Simulation summary

With PBEsol (partly with r²SCAN force constants) + T-matrix and Boltzmann transport, we obtain for Sr on Mg's site in MgO [Fm-3m] (neutral, 1e20 defects/cm³) (remark: the same calculation in r2SCAN missed its lab check) a lattice thermal conductivity κL at 300 K in the mass-only approximation for defect scattering of 44.9 W m-1 K-1 and a lattice thermal conductivity κL at 300 K including only the force-constant perturbation of the defect of 43.1 W m-1 K-1. Calculations on the reaction NiCp2* → Ni(cyclo[CCHCHCHCH])(Cp)* + H* on Ni-terminated δ-Ni2Si(100) (axes b < a < c) with r²SCAN+rVV10//rev-vdW-DF2 (remark: the same calculation in rev-vdW-DF2 missed its lab check) yield an activation barrier relative to the adsorbed reactant of 1.00 eV and a transition-state energy referenced to the vapor-phase reactant of -0.61 eV. Calculations on the reaction Ru(tmm)(CO)2* + H2 → RuH(CO)2(tmm·H)* (and then RuC6H8O2 leaves to the gas) on AlN(0001), with NH2 on three in four of the top Al atoms and NH3 on the rest, carrying the product of Ru(tmm)(CO)3 → Ru(tmm)(CO)2* + CO (A = 1.00 nm² per cell) with HSE06-D3(BJ)//r²SCAN+rVV10 (remark: not checked against measurements; the polar slab has an unscreened field; the precursor's own reaction is doubtful) yield a reaction energy from the separated reactants to the adsorbed products, with the surface annealed of -0.70 eV, an overall energy change from isolated reactants to isolated products (with annealing of the surface) of -0.08 eV and an E_des of the gaseous product of 0.62 eV. With r²SCAN+rVV10, we obtain for the polar Pca2₁ phase of HfO2 with 6.25 cat.% Gd and compensating vacancies on 1.56% of O sites ((001) layer biaxially strained by +3%, one Hf30Gd2O63 quasirandom cell, no configurational averaging) (remark: not checked against measurements) an a-axis lattice constant of 5.408 Å, a b-axis length of 5.187 Å and a c-axis length of 4.997 Å. With ωB97X-D3(BJ), we obtain for gaseous CF2=CH⁺ (triplet, cation of: 2,2-difluorovinyl radical) (remark: a ground state's spin is unsure) a ZPE of 0.649 eV, a harmonic wavenumber of the lowest-frequency vibration of 411 cm-1 and a highest harmonic frequency of 3232 cm-1. With harmonic transition-state theory on RPBE//rev-vdW-DF2, we obtain for the dissociation of Si(CH3)2(OC(CH3)(CHC(CH3)(O)))* into acac* and Si(CH3)2* on the Ir(111) surface (acac: acetylacetonate) a log10 of the forward rate constant in s⁻¹ at 200 °C of 6.0, a log10 of the forward rate constant in s⁻¹ at 300 °C of 7.2, a log10 of the forward rate constant in s⁻¹ at 400 °C of 8.1 and a common logarithm of the rate constant of the back reaction in s⁻¹ per site, at 300 °C and unit coverages of 6.5. Calculations on MoO2Cl2* + Si* → MoO2Cl* + SiCl* on Si-terminated Mo3Si(110) with rev-vdW-DF2 (remark: this method puts whole depositions too far uphill) yield an energy of reaction with all species adsorbed separately of 0.01 eV. With RPBE, we obtain for a substitutional Co dopant (CoAu) in gold (remark: the same calculation in PBEsol missed its lab check) an isotropic elastic dipole (positive for lattice expansion) of -3.7 eV. Calculations on a Ga atom (bonded to 4 O; 2.98 Å from the defect) at interstitial H (charge +1; as a hydroxyl; nearest metals In at 2.5 Å, Zn at 2.5 Å, Zn at 2.7 Å, Zn at 2.7 Å and In at 2.7 Å) in a-InGaZnO4 (cooling rate 270 K/ps) with r²SCAN (remark: not checked against measurements; a learned potential made the glass; without the cell's charged background, about 0.2 eV higher per unit of positive charge; with the core hole its sign may differ) yield a Ga 1s binding energy shift in the initial-state approximation, relative to the Ga mean in the pristine film of -0.16 eV and an initial-state gallium 1s core-electron binding energy minus that of the same atom without the defect of 0.11 eV. Calculations on a vacant Sc site (VSc) in cubic scandium sesquioxide [#206] (ground-state structure at each charge state q) with r²SCAN (remark: not checked against measurements) yield an Ω_rel at q = 0 of 3.5 Å^3. Calculations on the first transition state for In-N bond cleavage by F⁻ in the InN cluster model In(OH)2(H2O)-NHIn(OH)2(H2O) in water (3 further explicit waters, etchant at 1 mol/L, a path on which the metal first binds the new group; at this point: In-F forms) with B3LYP-D4/C-PCM yield an In–N(leaving group) distance of 2.150 Å, a magnitude of the imaginary vibrational frequency of 82 cm-1, a r(In–F, forming) of 3.011 Å and an angle of the bond being formed to the leaving-group bond of 79 °. With ωB97M-V/SMD//B3LYP-D4, we obtain for the first transition state in the aqueous cleavage of the Si-O bond of Si(OSiH3)(OH)2-OSiH3 (a cluster model of SiO2) by H3PO4 with H3O⁺ (3 further explicit waters, etchant at 1 mol/L, its parts already together, associative path; at this point: Si-O forms) a bond order (Wiberg) of the Si–O linkage to the departing fragment of 0.68, an IAO atomic charge at the Si centre of 1.90 e, a leaving-oxygen IAO charge of -0.99 e and a Si-O Wiberg bond order (forming bond) of 0.22.